Compound & Symmetry & Case & Method & Remark & Q (V_Mo mechanism, equilibrium, Mo-rich, from the most stable site) [eV] & Activation energy for Mo-vacancy-mediated diffusion at equilibrium under Si-rich conditions, referenced to the most stable site [eV] \\
\hline
Mo3Si & Pm-3n & dissolved Nb, rich limits set by the pure elements or spontaneous vacancies, ignoring other compounds & r2SCAN & this method missed its lab check & 5.52 & 5.08 \\